First-principles data

compound	space group	case	functional	ionization energy [eV]
tetragonal BiNaSe2	I4_1/amd	(100) facet	r2SCAN+rVV10	5.0
monoclinic Al2As5Ga3	C2	(30-1) facet	DFT-r2SCAN	5.3
tetragonal NbO4Sc	I4_1md	(100) facet	DFT-r2SCAN	7.7
orthorhombic CaFeO4Y	Cmc2_1	(100) facet	r2SCAN+U	5.7
Li2CeP2	P-3m1	(0001) surface	r2SCAN+rVV10	3.8
triclinic B9Cu4Se9	P-1	(111) facet	DFT-r2SCAN	5.5
hexagonal PSi	P6_3/mmc	(0001) facet	DFT-r2SCAN	5.8
tetragonal Cd2STe	P-4m2	(116) facet	DFT-r2SCAN	5.8
Sc2Mo3O12	R-3c	(01-12) surface	DFT-r2SCAN	8.6
monoclinic O3TaTl	C2/m	(001) facet	DFT-r2SCAN	5.7
orthorhombic AuGaS2	Ibam	(010) facet	DFT-r2SCAN	5.3
tetragonal As4Ga2MgSi	I-42m	(102) facet	DFT-r2SCAN	5.3
rhombohedral InN2Y	R-3m	(10-14) facet	DFT-r2SCAN	4.0
orthorhombic Be2O3Zn	Imm2	(100) facet	DFT-r2SCAN	6.7
CuAu-ordered GaAlAs2	P-4m2	(112) surface	DFT-r2SCAN	5.4
orthorhombic F4RbSb	Ama2	(010) facet	DFT-r2SCAN	6.5
monoclinic Ag2O3Pt	Cm	(010) facet	DFT-r2SCAN	5.8
monoclinic O12Sn5Ti	Pc	(010) facet	DFT-r2SCAN	7.8
rhombohedral AgScSe2	R-3m	(10-14) facet	DFT-r2SCAN	5.3
rhombohedral Sb2SrTe4	R-3m	(0001) facet	r2SCAN+rVV10	5.5
alpha-AlO4P	-	(01-12) facet	DFT-r2SCAN	8.3
Hg3WO4	C2/c	(010) surface	r2SCAN+U	6.0
monoclinic Ba2O8Si3	P2_1	(102) facet	DFT-r2SCAN	3.9
monoclinic Cu2O11Pa4	C2/c	(10-1) facet	r2SCAN+U	5.0